Computed values

According to r2SCAN, LiSr4B3N6 (Im-3m) has a mean Li Bader volume of 3.5 Å^3, a mean Sr Bader volume of 17.4 Å^3, a mean B Bader volume of 3.7 Å^3 and a mean N Bader volume of 20.4 Å^3. At the r2SCAN+U shifted to the HSE06 gap level, K8Co3O8 (C2/m) shows an E_onset (direct absorption, α = 1/μm) of 3.65 eV, a theoretical absorption threshold measured from the band-gap energy of 0.56 eV, an E_onset (direct absorption, α = 10/μm) of 4.51 eV, a linear absorption coefficient (direct transitions, 589 nm) of 0.00 per μm and a theoretical maximum power conversion efficiency of a 0.5 μm thick solar cell from direct absorption of 0.6 %. According to r2SCAN+U, SrV3(BO3)4 (P1) has a G of 66.7 GPa, an elastic modulus (E) of 176 GPa, a Poisson coefficient of 0.32, a D_calc of 3.90 g/cc, a B of 151 GPa and an A^U of 1.5. At the r2SCAN level, Th5Sn4 (P63/mcm) shows a lightness in the CIE L*a*b* color space of 80, a CIE 1976 a* coordinate of -2, a yellowness (b*) of 2 and a chroma in the CIE L*a*b* colour space of 3. According to r2SCAN, YMgPd5As2 (P4/mmm) has a mean Y Bader volume of 15.5 Å^3, a mean Mg Bader volume of 5.7 Å^3, a mean Pd Bader volume of 19.0 Å^3 and a mean As Bader volume of 18.0 Å^3. At the r2SCAN+U level, ZnGa2VO6 (C2/c) shows a saturation magnetization of 0.10 T. At the r2SCAN level, LiCePu2S4 (P2/m) shows a D(EF) of 0.47 per eV per atom. At the r2SCAN level, Cr6AlSn (R-3) shows a dNN(Cr–Cr) of 2.44 Å, a first-neighbor distance r(Cr–Al) of 2.70 Å and a first-neighbor distance r(Cr–Sn) of 2.77 Å. According to r2SCAN, CaSeO4 (I41/amd) has a VB1–VB2 splitting of 0.01 eV. According to r2SCAN, Li7US6 (R3) has an in-plane (ab) electron effective mass of 15 m_0. At the r2SCAN level, Rh3Sn7 (Im-3m) shows an average volume per atom of 20.9 A^3/atom. At the r2SCAN level, Nb2(PO4)3 (Pbcn) shows a 4d-projected local density of states at the Fermi level per eV per niobium atom of 1.05, a 3p-projected local density of states at the Fermi level per eV per phosphorus atom of 0.045 and a 2p-projected local density of states at the Fermi level per eV per oxygen atom of 0.046. At the r2SCAN level, NbFePt14 (P4/mmm) shows a net magnetization of 0.00 μB per atom. At the r2SCAN level, HfZrMnSi2 (C2/m) shows an average volume per atom of 16.5 A^3/atom. When PbO (α, P4/nmm) is measured, the band gap is 1.96 eV (direct). According to r2SCAN + spin-orbit coupling, PbO (Pmn21) has a r2SCAN band gap with spin-orbit coupling of 1.92 eV. At the r2SCAN+rVV10 level, Rb2NaPbCl5 (Cmc21) shows a 4p orbital population per Rb atom (occupied states) of 6.0, an occupied Rb 4p band centre relative to the VBM of -8.72 eV, a 6s orbital population per Pb atom (occupied states) of 2.0, an occupied Pb 6s band centre relative to the VBM of -5.79 eV, a 6p orbital population per Pb atom (occupied states) of 1.3 and a 3p orbital population per Cl atom (occupied states) of 5.7.